DFT results

A Zn atom (bonded to 4 O; 4.00 Å from the defect) at an O vacancy holding one H (charge -1; as H on metal; the missing O was bonded to 1 In, 1 Ga and 2 Zn; nearest metals Ga at 1.7 Å, Zn at 2.0 Å, Zn at 2.4 Å, In at 3.1 Å and Ga at 3.2 Å) in amorphous InGaZnO4 was studied in HSE06 on r2SCAN geometries (remark: such values missed their lab check; a learned potential made the glass; it may ionize in a larger cell; metals trap two of the electrons, and in HSE06 such forms are almost never as stable as charge +1; the sign means little, as η is near 1), where its ⁶⁷Zn NMR quadrupolar coupling parameter C_Q equals 19.1 MHz.

Within PBE0-D3(BJ)/SMD//B3LYP-D4, the aqueous cleavage of the Si-O bond of Si(CH3)3-OSi(OH)3 (a cluster model of a silylated oxide or low-k film) by HCl (with 3 extra waters treated explicitly, 1 mol L⁻¹ preassembled etchant, direct pathway involving no adduct) (remark: this method missed its lab check) is found to have a Gibbs free energy of the reactant complex relative to the separated reactants at 25 °C of 8.0 kJ mol⁻¹, a free-energy barrier from the separated reactants for Si–Cl bond formation and Si–O bond cleavage with hydrogen transfer at 25 °C of 104.9 kJ mol⁻¹ and a G(product complex) − G(separated reactants) at 25 °C of 44.7 kJ mol⁻¹.

Within LC-ωPBE-D3(BJ)/SMD//B3LYP-D4, the cleavage of the Ge–Te bond by HCl in water for the GeH2(OH)-TeGeH3 cluster model of GeTe (with 3 extra waters treated explicitly, 1 mol L⁻¹ preassembled etchant, direct pathway involving no adduct) (remark: this method missed its lab check; the change with temperature is unreliable) is found to have a common logarithm of the transition-state theory (TST) rate per bond per second with 1 molar pre-associated etchant at 80 °C of 2.9.

Within r2SCAN + defect scattering theory, off-center N on Mo's site in Mo5Si3 in I4/mcm (the 4b Mo site) (remark: not checked against measurements) is found to have an average residual resistivity per at.% over crystal directions, dilute limit of 50.6 μΩ cm per at.%, a Δρ0,a/c in the dilute limit of 44.6 μΩ cm per at.% and a c-axis residual resistivity per atomic percent in the dilute limit of 62.6 μΩ cm per at.%.

Within r2SCAN+rVV10, the reaction O-H* + MoCl5 → O-MoCl4* + HCl at a full inhibitor layer of butyltrihydroxysilane (bound by Si(nBu)(OH)3 + H* → SiC4H11O2* + H2O; 2.8 per nm²) on amorphous SiO2 with 4.1 OH per nm² (1.45 nm² cell) (remark: not checked against measurements; one patch of a glass that a learned potential made; the slab has a lower form) is found to have an apparent barrier (transition state vs. separated reactants) of 0.59 eV, a reaction barrier from the adsorbed state of 1.67 eV, a transition-state energy difference between the inhibited and uninhibited surfaces (inhibited − uninhibited, each at its best site) of 1.00 eV, a reaction energy from the separated reactants to the adsorbed products of 0.24 eV and a net reaction energy with reactants and products at infinite separation of 0.13 eV.

Within ωB97M-V//ωB97X-D3(BJ), the electron-induced heterolytic dissociation Ru(CO)2 → Ru(CO)⁻ + CO⁺ in the gas phase (remark: not checked against measurements) is found to have a thermochemical threshold at 0 K of 14.82 eV.

one Re atom on defect-free freestanding single-layer 1T-HfS2 was studied in r2SCAN+rVV10 (remark: not checked against measurements), where its barrier to cross the sheet from its landing position equals 1.90 eV.

Within rev-vdW-DF2, Mo-substitutional Ag in freestanding ML 2H-MoS2 is found to have a ground-state charge for electron chemical potential at midgap of 0.00 e.

Within r2SCAN+rVV10, wurtzite Zn0.67Mg0.33O doped with La (8.33% of cation sites), charge-compensated by cation vacancies (4.17% of cation sites) (fully relaxed, single Zn26Mg16La4O48 SQS) (remark: not checked against measurements) is found to have a piezoelectrically stiffened longitudinal sound velocity along the c axis of 6.22 km/s.

a 3-atom Ir cluster on bare Si0.5Ge0.5(100), with buckled dimers (p(2×2)) (lowest-energy isomer located, incl. any surface reaction) was studied in r2SCAN+rVV10 (remark: this method missed its lab check; an atom lies within the surface; it reacts with the surface, and a lower structure may well be missing), where its average adatom–adatom binding energy per atom of the cluster, isolated-adatom reference (positive = attractive) equals 1.04 eV, its per-atom energy with the bulk metal as zero equals 0.23 eV and its binding energy per atom relative to free atoms (positive = bound) equals 7.35 eV.

gaseous ScCp2 (name: bis(cyclopentadienyl)scandium) was studied in ωB97X-D3(BJ), where its Hirshfeld charge on Sc equals 0.34 e, its Hirshfeld charge of each Cp ring equals -0.17 e, its Sc Hirshfeld spin population equals 0.77 and its Hirshfeld spin population on each cyclopentadienyl ligand equals 0.12.

Within rev-vdW-DF2, Zn(Me-amd) adsorbed on Ni(111) (Me-amd: N,N'-dimethylacetamidinate) (remark: some starts fell apart, so it may be short-lived) is found to have a minimum adsorbate–surface Zn–Ni distance of 2.37 angstrom, a minimum adsorbate–surface N–Ni distance of 1.97 angstrom, an intra-adsorbate Zn–N bond length of 1.92 angstrom, a longest C–N bond in the adsorbed species of 1.47 angstrom and a C–C bond length in the adsorbate of 1.51 angstrom.